Simulation summary

intermetallic NiPt₂Ag (No. 166) / r2SCAN meta-GGA / average volume per atom: 14.8 Å³ per atom
strontium silver arsenide SrAg₆As₂ (No. 123) / r2SCAN meta-GGA / average volume per atom: 20.0 Å³ per atom
intermetallic Mg₅Ag (No. 155) / r2SCAN meta-GGA / average volume per atom: 20.7 Å³ per atom
CoAlW2O8 (P-1) / r2SCAN+U / average volume per atom: 10.5 Å³ per atom
AgNpSbS4 (Imma) / r2SCAN+rVV10 / average volume per atom: 25.0 Å³ per atom
rubidium cadmium plutonium sulfide Rb₂CdPuS₄ (No. 10) / r2SCAN+rVV10 / average volume per atom: 26.5 Å³ per atom
yttrium scandium silicide YSc₄Si₄ (No. 19) / r2SCAN meta-GGA / average volume per atom: 19.7 Å³ per atom
La4PtAu3 (Pmm2) / r2SCAN meta-GGA / average volume per atom: 27.1 Å³ per atom
strontium europium zinc telluride SrEuZnTe₃ (No. 63) / r2SCAN+rVV10 / average volume per atom: 32.5 Å³ per atom
Ba2Sr2Pd (P4/mmm) / r2SCAN meta-GGA / average volume per atom: 50.1 Å³ per atom
cesium lithium plutonium oxide Cs₂Li₂PuO₆ (No. 166) / r2SCAN meta-GGA / average volume per atom: 17.4 Å³ per atom
Mg4Pt2Ag (R-3m) / r2SCAN meta-GGA / average volume per atom: 18.0 Å³ per atom